The band of the Hf-O stretch of OH bonded to Hf (one mode per cell) at the reacting site before the step Hf-O-H* + Hf(NMe2)4 → Hf-O-Hf(NMe2)3* + HNMe2 (earlier: HfCl4 binds at O-H and loses Cl as HCl, then H2O replaces the grafted group's Cl with OH, releasing HCl (three times)) on α-cristobalite SiO2(101) with 4.9 single silanols per nm² (1.6 nm² cell) was studied in PBEsol (remark: not checked against measurements; less sure, as it couples to atoms that were held), where its IR intensity per cell from the dynamic dipole normal to the surface equals 71 km/mol.